* LuAl23B48 (space group R-3m): GGA-PBEsol volume per atom 9 Å^3/atom
* NaSi3As3 (space group P63/m): r²SCAN+rVV10 volume per atom 27 Å^3/atom
* Hf2NiGe2PS (space group P4/nmm): r²SCAN volume per atom 16 Å^3/atom
* LaTh3Ru4 (space group P21/m), non-spin-polarized: r²SCAN volume per atom 22 Å^3/atom
* Zr3NbO (space group Pm-3m): r²SCAN volume per atom 18 Å^3/atom
* Mn7Ni8Al5 (space group R3m): r²SCAN volume per atom 12 Å^3/atom
* Sm5Pt2Bi (space group I4/mcm): r²SCAN volume per atom 28 Å^3/atom
* CaCo2Si2 (space group I4/mmm), non-spin-polarized: r²SCAN volume per atom 15 Å^3/atom
* Mn2Ni4GaSn (space group P4/mmm): r²SCAN volume per atom 13 Å^3/atom
* NiGaSi (space group R-3m): r²SCAN volume per atom 14 Å^3/atom
* Pb2Sc5Zr2N6 (space group P63/mmc): r²SCAN+rVV10 volume per atom 14 Å^3/atom
* MgHf3C2 (space group P63/mmc): r²SCAN volume per atom 16 Å^3/atom